{"formula": "strontium neodymium aluminum oxide (SrNdAlO4)", "sg": "I4mm", "xc": "derived from HSE06, and from the Bethe-Salpeter equation (on r2SCAN's bands, from G0W0's gap), with any spin-orbit correction", "optical gap (first bright exciton, SOC-corrected) [eV]": 5.48}
{"formula": "Ag2ZnSnS4", "sg": "I-42m", "xc": "r2SCAN+rVV10", "κL along a at 300 K (BTE, r2SCAN) [W/m·K]": 1.41, "phonon thermal conductivity along b at 300 K from r²SCAN Boltzmann transport calculations [W/m·K]": 1.41, "c-axis phonon thermal conductivity κph at T = 300 K (Boltzmann transport equation, r²SCAN meta-GGA) [W/m·K]": 0.66, "Λ50 at 300 K (phonon BTE, r2SCAN) [nm]": 5.8, "isotope-pure κph at T = 300 K, averaged over directions (BTE, r2SCAN) [W/m·K]": 1.17, "four-phonon scattering rate of heat-carrying phonons normalized to their total rate at 300 K (Boltzmann equation, r2SCAN functional) [%]": 32.3}
{"formula": "yttrium silver fluoride (YAgF4)", "sg": "P4/mmm", "xc": "PBE0", "calculated band gap Eg [eV]": 5.55}
{"formula": "tantalum vanadium boride (TaVB3)", "sg": "Cmcm", "case": "(170) surface plane", "xc": "DFT-r2SCAN", "workfunction [eV]": 4.70}